Computed values

| crystal | space group | system | theory | lowest zone-centre optic mode frequency (negative when imaginary) [1/cm] |
|---|---|---|---|---|
| In2GaSb2As | Imm2 | - | PET-OMAD-S+D3(BJ) (machine-learned potential) | 36.15 |
| cubic perovskite lanthanum aluminum oxide | - | strained +2.25% in shear between [001] and [110] | WC | 150.5 |
| NiFePBr | - | sheet, -0.8% uniaxial strain in its plane, at right angles to a shortest lattice vector | PBEsol | 84.33 |
| tetragonal Pb<sub>2</sub>TiZrO<sub>6</sub> | P4/mcc, No. 124 | - | SevenNet-l3i5 (machine-learned potential) | -292.9 |
| rhombohedral sodium thioantimonate(III) | R3c, No. 161 | - | PET-OMAD-S (machine-learned potential) | 62.92 |
| rhombohedral Li<sub>2</sub>SbTaO<sub>6</sub> | R3, No. 146 | - | PBE | 110.1 |
| trigonal ordered AlSe<sub>0.75</sub>S<sub>0.25</sub> | P3m1, No. 156 | - | MACE-MPA-0+D3(BJ) (machine-learned potential) | 32.17 |
| rhombohedral AuAlAsBr | R3m, No. 160 | - | SevenNet-0 (machine-learned potential) | -42.64 |
| rhombohedral In<sub>5</sub>GaN<sub>6</sub> | R3, No. 146 | - | GFN1-xTB (tight binding) | 70.03 |
| ZrSi5N8 | I-4 | on the lattice of GeSi5N8 | LDA | -95.87 |
| rhombohedral MgZn<sub>4</sub>S<sub>3</sub>Se<sub>2</sub> | R3m, No. 160 | - | vdW-DF-cx | 25.97 |
| α-LiAlO2 | R-3m | -1% biaxial strain in the (0001) plane | WC | 273.7 |